Computed values

the gas-phase ion-pair formation e⁻ + C2HF5 → CHF2CF2⁺ + F⁻ + e⁻, parent molecule: pentafluoroethane | PBE0-D3(BJ)//ωB97X-D3(BJ) (remark: not checked against measurements) | thermochemical threshold energy at 0 K: 10.94 eV
NH2/NH-terminated β-Si3N4(0001) (6.0 NH2/nm², 6.0 NH/nm²), etch step (*N)2(*NH)SiF + PF5(g) → (*N)2SiF2···*NH(PF4) (PF5 adding across the Si-N back bond (to *NH)), 1.50 nm² surface cell | RPBE//r2SCAN+rVV10 (remark: r2SCAN+rVV10 missed its lab check on barriers; a higher saddle may lie on the way; other bonds change too; the saddle covers only a later part of the step) | activation barrier (from the adsorbed state): 4.38 eV | transition-state energy (relative to the separated reactants): 4.63 eV | overall barrier (largest rise from any state to a later one): 4.63 eV
clean (100)-oriented TiN surface, reaction InMe3 → InMe2* + Me* (InMe3 = trimethylindium), 1.16 nm² supercell | r2SCAN+rVV10 (remark: a structure isn't fully relaxed) | In-C distance at the transition state (a bond that the reaction breaks): 2.92 Å | lower bound on the transition state's imaginary frequency: 74 cm-1 | zero-point correction to the transition-state energy (relative to the separated reactants): 0.00 eV
amorphous InGaZnO_x (In/Ga/Zn molar ratio 1/3/6), Zn atom (bonded to 4 O at 1.89 to 2.04 Å), defect-free, melt-quenched sample 2 | LAK on r2SCAN geometries (remark: such values missed their lab check; a learned potential made the glass) | quadrupole coupling C_Q of ⁶⁷Zn: 18.4 MHz
AlSb (F-43m, No. 216), Al-site Si, q = +1, n_def = 1 × 10²⁰ cm⁻³, no scattering by free carriers | r2SCAN + T-matrix and Boltzmann transport (remark: this method missed its lab check on dopants that give free carriers) | mean phonon-defect scattering rate from the mass change alone (0.5 THz): 5.6e-06 ns⁻¹ | mean phonon-defect scattering rate from the mass change alone (1 THz): 0.00011 ns⁻¹ | mean phonon-defect scattering rate from the mass change alone (1.5 THz): 0.0012 ns⁻¹ | mean phonon-defect scattering rate from the mass change alone (2 THz): 0.0063 ns⁻¹ | mean phonon-defect scattering rate from the mass change alone (3 THz): 0.0071 ns⁻¹
substitutional W on the Pt site in freestanding 1T-PtSe2 monolayer | HSE06 (remark: a hybrid suits the metal reservoir poorly; a lower bound, as the guest's own compounds aren't counted; not checked against measurements) | formation energy when neutral (Pt-rich, with W from bcc W): 1.47 eV | formation energy when neutral (Se-rich, with W from bcc W): -0.08 eV
NH3* + O* → NH2* + OH* on Al-terminated θ-CuAl2(001) | optB88-vdW//rev-vdW-DF2 (remark: the same calculation in rev-vdW-DF2 missed its lab check) | activation barrier from the separately adsorbed reactants: 1.00 eV
the gas-phase reaction CHCCHCO → CHCCH + CO | r2SCAN-D4//PBE0-D3(BJ) (remark: not checked against measurements) | reaction enthalpy at 298 K: 222.8 kJ/mol
Si–H bond-breaking reaction of the model silicon cluster Si(SiH3)3-H with OH⁻ in water, 1 M etchant, 3 more waters treated explicitly, associative channel | ωB97M-V/SMD//B3LYP-D4 (remark: this method missed its lab check) | Gibbs energy of the reactant complex relative to the separated reactants (25 °C): 35.0 kJ/mol | Gibbs energy of the first transition state relative to the separated reactants (Si-O forms, 25 °C): 50.4 kJ/mol | Gibbs energy of the intermediate relative to the separated reactants (adduct, 25 °C): 35.2 kJ/mol | Gibbs energy of the second transition state relative to the separated reactants (Si-H breaks and H transfer, 25 °C): 76.6 kJ/mol | Gibbs energy of the product complex relative to the separated reactants (25 °C): -50.7 kJ/mol
decomposition of surface-bound CH2C to CH2* and a carbon adatom on Si-terminated C54 TiSi2 (111) | r2SCAN+rVV10//rev-vdW-DF2 (remark: not checked against measurements; the surface itself rearranges) | reaction energy (each species adsorbed separately): 0.06 eV
Ru adatom on a free-standing 1H-MoTe2 monolayer with a V_Te2 column vacancy (top and bottom Te of the same column missing) | rev-vdW-DF2 on r2SCAN+rVV10 geometries (remark: the same calculation in r2SCAN+rVV10 missed its lab check) | binding energy (at its deepest site, against the free atom, positive if bound): 5.94 eV | energy relative to the free atom (at the transition state for passing through): -5.37 eV | energy relative to an adatom on the pristine sheet (at its deepest site): -2.93 eV | energy relative to an adatom on the pristine sheet (at the transition state for passing through): -2.36 eV
perovskite modification of SrTiO3, (110) film coherently strained by +3% in plane, Cc space group | r2SCAN+rVV10 (remark: not checked against measurements) | mean bond length of Sr: 2.768 Å | shortest bond of Sr: 2.622 Å | effective coordination number of Sr: 11.3 | largest displacement of Sr from its ideal site: 0.15 Å | mean bond length of Ti: 1.947 Å | shortest bond of Ti: 1.864 Å
bare Ru(0001), reaction Ru(tmm)(CO)3 → Ru(tmm)(CO)2* + CO* (Ru(tmm)(CO)3 = tricarbonyl(trimethylenemethane)ruthenium) at a full inhibitor layer of N,N-dimethylaniline (bound by PhNMe2 → C8H10N* + ½ H2; 1.9 per nm²), 1.57 nm² cell | r2SCAN+rVV10 (remark: the inhibitors move aside, over an unknown barrier) | Bader charge of the reacting C atom at the transition state: 0.49 e
clean silver (111) surface, ordered monolayer of the thiol C18H38S (R-SH → RS* + ½ H2, R = octadecyl), molecules packed at 5.56 per nm², 2 to a cell | r2SCAN+rVV10 on rev-vdW-DF2 geometries (remark: this kind of calculation missed its lab check; without the metal adatoms that real thiolates bind; such changes were mostly too negative) | change in work function on coating: -0.85 eV
porous organosilicate glass (SiCOH) with two methyl groups to three Si (modelled as Si27C18O45H54), reaction Si-O + NH3 → Si-NH2 + H-O of one molecule with one Si-O bond, at one 1.64 Å bond picked for a low transition state, with the attacked Si bonded to 3 O and 1 C, and the leaving O to 2 Si at an angle of 131° to the bond | transition-state theory on r2SCAN+rVV10 (remark: not checked against measurements; the glass is a bond-switching model; no tunnelling or back reaction) | log10 of the prefactor in s⁻¹ (including the zero-point term, 25 °C): 11.0 | log10 of the rate constant in s⁻¹ (once the molecule is beside the bond, 400 °C): 1.1 | log10 of the rate per bond in s⁻¹ (in equilibrium with the gas at 1 bar, 400 °C): -3.0 | log10 of the prefactor in s⁻¹ (including the zero-point term, 400 °C): 11.0 | log10 of the rate constant in s⁻¹ (once the molecule is beside the bond, 900 °C): 5.2 | log10 of the rate per bond in s⁻¹ (in equilibrium with the gas at 1 bar, 900 °C): 0.5
Al(acac)I2 adsorbed on Al/Ir-terminated IrAl(110), acac: acetylacetonate | rev-vdW-DF2 (remark: this method missed its lab check; some starts fell apart, so it may be short-lived) | adsorption energy (negative if bound): -2.47 eV | formation energy (against Al(s), CH4(g), H2O(g), HI(g) and H2(g)): -1.06 eV
gas-phase dissociative electron attachment e⁻ + ZnMe(Me-amd) → Zn(Me-amd)⁻ (rearranged) + CH3, Me-amd: N,N'-dimethylacetamidinato | ωB97M-V//ωB97X-D3(BJ) (remark: not checked against measurements) | thermochemical threshold energy at 0 K: 1.82 eV
CH3N(CH2)CH2 adsorbate on RuAl(100), Al-terminated | rev-vdW-DF2 (remark: this method missed its lab check) | formation energy (against CH4(g), NH3(g) and H2(g)): 2.10 eV
gas-phase dissociative ionization e⁻ + MoMeF4 → MoMeF3 + F⁺ + 2 e⁻ | PBE0-D3(BJ)//ωB97X-D3(BJ) (remark: not checked against measurements) | thermochemical threshold energy at 0 K: 21.43 eV
CO2 on Mo(111) | detailed balance with unit sticking on rev-vdW-DF2 (remark: this method missed its lab check on binding energies) | log10 of the desorption rate constant in s⁻¹ (200 °C): -4.9 | log10 of the desorption rate constant in s⁻¹ (300 °C): -1.3 | log10 of the desorption rate constant in s⁻¹ (400 °C): 1.3
C-doped monoclinic HfO2 (P21/c) with 6.25% of cation sites substituted, zero stress, one Hf30C2O64 special quasirandom structure (SQS) | HSE06 on r2SCAN+rVV10 geometries (remark: not checked against measurements) | energy relative to the polar Pca21 phase: -75.7 meV per formula unit
free pair of neutral tin and xenon atoms, lowest electronic state found, classical scattering, repulsive part of the potential, vs. center-of-mass energy | scalar-relativistic MP2 (remark: not checked against measurements) | momentum-transfer cross section (at 100 eV): 6.04 Å² | momentum-transfer cross section (at 300 eV): 3.79 Å²
hydroxylated monoclinic HfO2(-111) surface (2.3 terminal OH/nm², 2.3 bridging OH/nm²), Si atom (bonded to 3 H and N; one of 2 alike) of intact adsorbed trisilylamine, at a coverage of 0.76/nm² | PBEsol ΔSCF on r2SCAN+rVV10 geometries (remark: not checked against measurements) | core-level Si 2p3/2 binding-energy shift (relative to Si bonded to 3 H and N in gaseous SiH3(NSi2H6)): -1.67 eV
the gas-phase dissociative electron attachment e⁻ + B2Cl4 → BCl2BCl + Cl⁻, parent molecule: diboron tetrachloride | r2SCAN-D4//ωB97X-D3(BJ) (remark: not checked against measurements) | thermochemical threshold energy at 0 K: 1.02 eV
Si(100)-(2×1) slab fully H-capped at the dimers, one H per dimer atom, etch step (*Si)2SiCl2 + Cl(g) → (*Si)SiCl3 + *Si• (Cl• breaking the Si-Si back bond; once the site has reacted with 1 HCl), 1.18 nm² surface cell | r2SCAN+rVV10 (remark: not checked against measurements; the path was followed in a higher electronic state; without the halogen atom's spin-orbit coupling) | reaction energy (from the separated reactants to the product): -1.96 eV
atomistic model 3 of SiO2 on the (001) surface of silicon, Si atom (bonded to 4 Si at 2.35 to 2.39 Å; 2.3 Å from the defect's centre; 3.3 Å into the Si from the interface) at a Si vacancy (charge -1; spin moment 1 μB; 4.8 Å into the Si from the interface) in a stack | r2SCAN ΔSCF on HSE06 geometries (remark: atoms' shifts narrowly missed their lab check; one small model of the interface; the mean of any spin-split line; atoms move off their sites; the frozen core made Si's shifts 12% too large in test molecules) | core-level Si 2p binding-energy shift (relative to the same atom without the defect): -0.47 eV
hydrogenated amorphous silicon (a-Si:H) containing 10% hydrogen (H12Si108 supercell), reaction Si-Si + NH3 → Si-NH2 + H-Si of one molecule with one Si-Si bond, at one 2.48 Å bond picked for a low transition state, with the attacked Si bonded to 1 H and 3 Si, and the leaving Si to 4 Si at angles of 101°, 118° and 126° to the bond | r2SCAN on r2SCAN+rVV10 geometries (remark: not checked against measurements; a learned potential made the glass; other bonds change too; some cells of the glass have a lower form) | energy of the molecule beside the bond before it reacts (relative to the free gas and the empty glass): -0.90 eV
SiClBr2 + I⁺ + 2e⁻ channel in the electron ionization of gas-phase SiClBr2I | B2GP-PLYP-D3(BJ)//ωB97X-D3(BJ) (remark: not checked against measurements) | thermochemical threshold energy at 0 K: 13.26 eV
gas-phase dissociation BMe2(AsH3)⁻ (rearranged) → BMe(AsH3) + CH3⁻ | ωB97M-V//ωB97X-D3(BJ) (remark: not checked against measurements; a ground state's spin is unsure) | dissociation energy at 0 K: 7.01 eV
low-density amorphous InGaZnO4 (4.75 g/cm³), O atom (bonded to 1 In and 2 Ga; to 1 In, 1 Ga and 1 Zn without the defect; 1.56 Å from the defect) at an O vacancy (charge 0; the missing O was bonded to 2 Ga and 1 Zn; nearest metals Ga at 2.1 Å, Ga at 2.4 Å, Zn at 2.6 Å, In at 3.6 Å and In at 3.6 Å) | LAK on r2SCAN geometries (remark: such values missed their lab check; a learned potential made the glass) | quadrupole coupling C_Q of ¹⁷O: 5.32 MHz
vacancy-compensated Zr-doped rocksalt Al0.75Sc0.25N (Zr on 12.5% and vacancies on 4.17% of all cation sites), zero stress, one Al28Sc12Zr6N48 special quasirandom structure (SQS) | r2SCAN+rVV10 (remark: this method missed its lab check) | energy relative to the wurtzite phase: 69.3 meV per formula unit
HfZrO4 (Pc, No. 7), Hf-site Si paired with interstitial H, polar orthorhombic phase, Hf and Zr in alternate (001) planes, charge +1, C1 symmetry, local vibrational mode: the 2nd highest of 2, a bend or wag of H across its bond to O | r²SCAN (remark: the structure may be metastable in r2SCAN) | isotope shift of the harmonic wavenumber (D in place of the defect's H): -308.0 cm-1 | harmonic H/D wavenumber ratio (D in place of the defect's H): 1.353 | isotope shift of the harmonic wavenumber (¹⁸O in place of ¹⁶O at an O 0.98 Å from the defect's H): -3.4 cm-1